When an interstitial carbon atom adjacent to an interstitial oxygen atom in c-silicon (charge +1, spin 1/2, about Cs symmetry, nucleus: Si with 4 Si at 2.32 to 2.36 Å, 3.38 Å from the atom with the most spin, mean of 2 alike) is calculated with DD-PBE0 on HSE06 geometries (remark: sensitive to the k-mesh; rough, as it's sensitive to the k-mesh; the isotropic part lacks core polarization), the isotropic ²⁹Si hyperfine coupling a is -41.8 MHz and the axial ²⁹Si hyperfine coupling b (A∥ = a + 2b) is -5.04 MHz. We ran PBEsol on HSE06 geometries on interstitial nitrogen in β-silicon nitride (charge 0, spin 1/2, about Cs symmetry, nucleus: Si with 5 N at 1.74 to 1.83 Å, 1.83 Å from the atom with the most spin) (remark: the isotropic part lacks core polarization) and found that its isotropic ²⁹Si hyperfine coupling a is 9.48 MHz and its axial ²⁹Si hyperfine coupling b (A∥ = a + 2b) is 0.96 MHz. When a vacancy of C next to a vacancy of Si in 4H-SiC (P63mc) (4H polytype, charge -3, spin 1/2, on the hexagonal site of C and the quasi-cubic site of Si, about Cs symmetry, nucleus: Si with 4 C at 1.87 to 1.90 Å, 6.2 Å from the atom with the most spin, mean of 2 alike) is calculated with DD-PBE0 on HSE06 geometries (remark: the isotropic part lacks core polarization), the isotropic ²⁹Si hyperfine coupling a is -17.1 MHz and the axial ²⁹Si hyperfine coupling b (A∥ = a + 2b) is -1.22 MHz. When Sn on Si's site next to a vacancy of O in alpha-quartz SiO2 (P3221) (charge +1, spin 1/2, about C1 symmetry, nucleus: Si with 4 O at 1.58 to 1.81 Å, part of the defect, 4.13 Å from the atom with the most spin) is calculated with HSE06 hybrid DFT (remark: this charge is never the stable one; the isotropic part lacks core polarization), the isotropic ²⁹Si hyperfine coupling a is 0.47 MHz and the axial ²⁹Si hyperfine coupling b (A∥ = a + 2b) is -0.31 MHz. We ran r²SCAN on HSE06 geometries on fluorine at the oxygen position adjacent to a silicon vacancy in disilicon dinitride oxide (Si2N2O) (Cmc2_1) (charge -1, spin 1, about C1 symmetry, nucleus: Si with 1 O at 1.62 Å and 3 N at 1.68 to 1.74 Å, 1.68 Å from the atom with the most spin) (remark: the isotropic part lacks core polarization) and found that its isotropic ²⁹Si hyperfine coupling a is 16.3 MHz and its axial ²⁹Si hyperfine coupling b (A∥ = a + 2b) is -1.17 MHz. When a vacancy of Si in zinc-blende SiGe (F-43m) (an ordered alloy, charge +1, spin 1/2, about C3v symmetry, nucleus: Si with 4 Ge at 2.40 to 2.41 Å, 9.82 Å from the atom with the most spin, mean of 3 alike) is calculated with PBEsol on HSE06 geometries (remark: sensitive to the k-mesh; rough, as it's sensitive to the k-mesh; the isotropic part lacks core polarization), the isotropic ²⁹Si hyperfine coupling a is -1.78 MHz and the axial ²⁹Si hyperfine coupling b (A∥ = a + 2b) is -0.94 MHz.